Simulation summary

HSE06 gives a Mg–Ge defect pair (MgZr–GeZr) in monoclinic zirconium dioxide (charge -1, spin 1/2, about C1 symmetry, nucleus: O with 1 Ge at 1.85 Å and 1 Zr at 2.16 Å, with the most spin) (remark: this charge is never the stable one) a principal component of A(¹⁷O) with the smallest absolute value of 39.4 MHz, a ¹⁷O HFC principal value A_ii (second largest in magnitude) of 41.2 MHz, an oxygen-17 hyperfine interaction tensor eigenvalue farthest from zero of -244 MHz and a core contribution to the ¹⁷O Fermi contact term of 82.1 MHz. HSE06 predicts that an Ir-on-Al substitution (IrAl) in sapphire (aluminum oxide) (charge -1, spin 1/2, about C1 symmetry, nucleus: O with 3 Al at 1.83 to 2.00 Å and 1 Ir at 2.08 Å, 2.08 Å from the atom with the most spin) has a principal component of A(¹⁷O) with the smallest absolute value of -6.03 MHz, a ¹⁷O HFC principal value A_ii (second largest in magnitude) of -6.23 MHz, an oxygen-17 hyperfine interaction tensor eigenvalue farthest from zero of -12.0 MHz and a core contribution to the ¹⁷O Fermi contact term of 0.73 MHz. HSE06 gives a N–In defect pair (NO–InHf) in monoclinic hafnia [P21/c, No. 14] (charge +1, spin 1/2, on the O site with 3 Hf at a mean 2.08 Å, about C1 symmetry, nucleus: O with 3 Hf at 2.05 to 2.11 Å, 2.7 Å from the atom with the most spin) a principal component of A(¹⁷O) with the smallest absolute value of -4.36 MHz, a ¹⁷O HFC principal value A_ii (second largest in magnitude) of -4.43 MHz, an oxygen-17 hyperfine interaction tensor eigenvalue farthest from zero of -19.2 MHz and a core contribution to the ¹⁷O Fermi contact term of 3.88 MHz.